crystal	space group	case	functional	remark	result
the reaction Rh(C2H4)2(acac)* → Rh(C2H4)2* + acac* on Rh(111) precovered with 5.7 NH per nm²	-	1.57 nm² cell, acac: acetylacetonate	harmonic transition-state theory on r²SCAN+rVV10//rev-vdW-DF2	the same calculation in rev-vdW-DF2 missed its lab check on clean surfaces' barriers; the barrier may be far too high, as the path may not begin at the reactant's lowest pose; any barrier to entering the layer is left out; the slab's lower magnetic state isn't used; may be too fast, as any rise to the separated fragments isn't counted	log10 of the reactive sticking coefficient at 300 °C, neglecting site blocking by the layer -0.2
AlClF adsorbed on RuAl(110) exposing both Al and Ru atoms	-	-	rev-vdW-DF2	-	sum of net atomic Bader charges over the adsorbate 0.46 e; ΔWF on adsorption, 1.01 nm² per adsorbate 0.63 eV; wavenumber of the stiffest harmonic adsorbate mode 798 1/cm
clean germanium (100) surface with p(2×2) dimer buckling	-	band of the rock of CH3 bonded to N (mixed with the antisymmetric deformation of CH3 bonded to N; the highest in wavenumber of 3 such; 4 modes per cell) at the reacting site after the step Hf(NMe2)4 → Hf(NMe2)3* + NMe2*, 1.3 nm² per periodic cell	r²SCAN+rVV10	the product may have lower forms	relative contribution of the named vibration to the band 69 %
an O vacancy holding one H in amorphous Ga-Sn oxide (Ga:Sn = 1:1)	-	mean over sites, Fermi level at the conduction band minimum, against ½O2 and ½H2	HISS	a learned potential made the glass; not checked against measurements	E^f (q = +1) 3.89 eV
alpha-quartz SiO2	P3_221, no. 154	Li-N pair (Li_i–N_O), charge +1, spin 1/2, about C1 symmetry, nucleus: Si with 3 O at 1.59 to 1.64 Å, 1 N at 1.72 Å and 1 Li at 2.58 Å, 1.72 Å from the atom with the most spin	HSE06	-	net unpaired spin inside the atomic Voronoi polyhedron 0.006 electrons; s-orbital spin population in the atom's PAW sphere -0.004 electrons; local p-channel spin population (PAW-sphere projection) -0.007 electrons; d contribution to the site's PAW-sphere spin magnetisation 0.006 electrons
Si2H6 on an initially clean (110) surface of GaAs	-	coverage 0.74 × 10¹⁴ cm⁻², molecular state	rev-vdW-DF2//r²SCAN+rVV10	the same calculation in r2SCAN+rVV10 missed its lab check	binding energy to the surface (negative if bound) -0.52 eV
amorphous In-Ga-Zn oxide (In:Ga:Zn = 3:1:1)	-	O atom (bonded to 2 In, 1 Ga and 1 Zn; 3.07 Å from the defect) at an O vacancy (charge +2; the missing O was bonded to 3 In and 1 Zn; nearest metals In at 2.5 Å, In at 2.6 Å, Zn at 2.7 Å, In at 2.9 Å and In at 3.4 Å)	HSE06 on r²SCAN geometries	such values missed their lab check; a learned potential made the glass	C_Q(¹⁷O) 2.32 MHz
a shorted capacitor of polar (Pca21) Hf0.5Zr0.5O2 (111) between Rh(111) electrodes	-	6 cation planes thick, ordered alloy, fcc Rh strained to fit the film, abrupt single-domain model, polarization counted from cubic fluorite, with 1/2 O removed for each outermost cation at its top interface, polarized toward the top interface	r²SCAN+rVV10	not checked against measurements	Φn(top interface) − Φn(stoichiometric top interface) -0.29 eV
CO adsorbed on Si/Ti-terminated Ti5Si3(0001)	-	-	detailed balance with unit sticking on optB88-vdW//rev-vdW-DF2	the same calculation in rev-vdW-DF2 missed its lab check on binding energies; the program warned about an electronic state	log10 k_des (s⁻¹) at 200 °C -9.7; log10 k_des (s⁻¹) at 300 °C -5.1; log10 k_des (s⁻¹) at 400 °C -1.9
3C-SiC	F-43m	P on Si's site next to interstitial H, 3C polytype, charge +1, spin 1/2, about C3v symmetry, nucleus: H with 1 C at 1.09 Å and 1 P at 1.72 Å, part of the defect, 1.72 Å from the atom with the most spin	HSE06	this charge is never the stable one	isotropic hyperfine constant a of the ¹H nucleus -16.5 MHz; ¹H anisotropic hyperfine constant b (A∥ = a + 2b) 14.5 MHz; net unpaired spin inside the atomic Voronoi polyhedron 0.043 electrons; s-orbital spin population in the atom's PAW sphere -0.004 electrons; local p-channel spin population (PAW-sphere projection) 0.008 electrons
(NH2 + H)/Si(100)-(2×1) with one pair on every dimer and all pairs oriented alike along the row	-	band of the antisymmetric C-H stretch of CH3 bonded to N (the higher in wavenumber of 2 such; 3 modes per cell) at the reacting site after the step N-H* + Hf(NEtMe)4 → N-Hf(NEtMe)3* + HNEtMe, 1.2 nm² per periodic cell	r²SCAN+rVV10	the product may have lower forms	ω_harm (intensity-weighted mean) 3058 1/cm; Morse-corrected vibrational frequency 2923 1/cm; harmonic vibrational frequency upon H-to-D isotopic substitution 2259 1/cm
polar orthorhombic (Pca21) Hf0.5Zr0.5O2 with Sc on 12.5% of the cation sites and compensating vacancies on 3.12% of the O sites	-	(001) film, -2% biaxial strain, Hf14Zr14Sc4O62 SQS cell, homogeneous polarization switching with polar and spacer layers interchanged	HSE06 on r²SCAN+rVV10 geometries	not checked against measurements; the polar phase is strongly distorted	polarization switching barrier 41.7 meV per formula unit
AsH3 adsorbed on hydroxylated bixbyite In2O3(111) with 3.4 × 10¹⁴ bridging OH per cm²	-	coverage 0.56 per nm², reacted: split into AsH2 (on O) and H (on O), 1 As-H bond opened	r²SCAN+rVV10	not checked against measurements; electrons probably enter the slab's conduction band, so it's sensitive to the cell and method; other products may be lower	reactive adsorption energy relative to the gas-phase molecule (negative = exothermic) -0.40 eV
aqueous equilibrium [Hg(C2H3O2)(H2O)3]⁺ + C2H3O2⁻ + H2O ⇌ [Hg(C2H3O2)2(H2O)4]	-	ligand, in any protonation state: acetate	r²SCAN-D4/SMD//B3LYP-D4 with 12 explicit outer waters	the same calculation in ωB97M-V/SMD missed its lab check; the method's mean absolute error on like measurements is 2.9 log units; a structure keeps a stray imaginary mode	common logarithm of the equilibrium binding constant at 25 °C 3.7
monoclinic ZrO2	-	Si-for-Zr substitution (SiZr), isotropic average, 1×10²⁰ cm⁻³ neutral defects, Si displaced from the lattice site after relaxation	HSE06 (partly with r²SCAN force constants) + T-matrix and Boltzmann transport	the same calculation in r2SCAN missed its lab check; the host's anharmonic force constants fit less well than usual	200 K lattice thermal conductivity 12.0 W m-1 K-1; 400 K lattice thermal conductivity 6.71 W m-1 K-1; 600 K lattice thermal conductivity 4.89 W m-1 K-1
H atom on Ni-terminated δ-Ni2Si(100) with axes b < a < c and a precoverage of 1.9 Cl atoms nm⁻²	-	slab cell with a surface area of 1.05 nm²	rev-vdW-DF2	this method missed its lab check on clean surfaces	formation energy relative to H2(g) -0.19 eV; ΔE_ads relative to the clean surface (positive = weaker adsorption) 0.08 eV
AlN(0001) with NH2 and NH3 coadsorbed in a 3:1 ratio and occupying all top-layer Al sites	-	band of the Al-N stretch of NH3 bonded to Al (mixed with the motion of the slab's own bonds; wag of NH2 bonded to Al; 5 modes per cell), 1.0 nm² per periodic cell	PBEsol	the slab has an unscreened polarization field	average bond length for the stretching mode 1.931 Å
bare (0001)-oriented cobalt surface	-	O atom (bonded to S) of intact adsorbed MeSO3H, surface concentration Γ = 1.19 nm⁻²	PBEsol ΔSCF on r²SCAN+rVV10 geometries	its lab check passed, but had no case like this; at best metastable, as a reacted form is lower	O 1s binding energy (referenced to the Fermi level, calibrated to one measured line) 532.20 eV
dissociation of adsorbed CH2CCHCCH2 to adsorbed CH2CCCCH2 and H on Sc/Si-terminated ScSi(010) (unit cell with c < a < b)	-	-	rev-vdW-DF2	not checked against measurements	ΔrE for separately adsorbed species 0.12 eV
single Mg adatom on the Al(100) surface	-	-	r²SCAN+rVV10	-	shortest distance to an Al atom at the transition state of the lowest-barrier hop 2.78 Å; saddle-point height over the outermost atom of the clean surface, lowest-energy hopping path 2.24 Å; magnitude of the adatom's Hirshfeld magnetic moment (spin only) at the easiest hop's transition state 0.49 Bohr magnetons
amorphous In-Ga-Zn oxide (In:Ga:Zn = 3:1:2)	-	In atom (bonded to 6 O; 3.26 Å from the defect) at an O vacancy holding one H (charge -1; as H on metal; the missing O was bonded to 1 In, 1 Ga and 2 Zn; nearest metals Ga at 2.0 Å, Zn at 2.1 Å, Zn at 2.1 Å, In at 2.5 Å and Ga at 3.3 Å)	r²SCAN	such values missed their lab check, which had only other elements; a learned potential made the glass; it may ionize in a larger cell; metals trap two of the electrons, and in HSE06 such forms are almost never as stable as charge +1	¹¹⁵In quadrupolar coupling constant C_Q -183 MHz; asymmetry ηQ of the quadrupole coupling tensor 0.85
Y/H co-substituted polar orthorhombic HfO2, Y at 3.12% of the cation sublattice and H at 1.56% of the anion sublattice	-	cell relaxed to zero stress, single Hf31YO63H SQS, lowest-energy polarization inversion path found with no imposed uniformity, 32 f.u.	HSE06 on r²SCAN+rVV10 geometries	not checked against measurements	polarization switching barrier 71.4 meV per formula unit
the reaction CuI(g) → Cu(s) + 1/2 I2(g)	-	-	CCSD(T) with measured sublimation enthalpies	-	change in enthalpy on reaction, ΔH, at 298 K -1.35 eV
a-HfO2/ML-WS2	-	O atom (bonded to 3 Hf at 2.04 to 2.51 Å; 1.9 Å from the defect's centre; 2.8 Å into the amorphous HfO2 from the interface) at an O vacancy (charge +2; 2.1 Å into the amorphous HfO2 from the interface) in a stack	HSE06 ΔSCF on HSE06+D3(BJ) geometries	atoms' shifts narrowly missed their lab check; one small model of the interface; includes a wider rearrangement of the stack	O 1s chemical shift from the average binding energy in the bulk-like region of the amorphous HfO2 in the absence of the defect 0.44 eV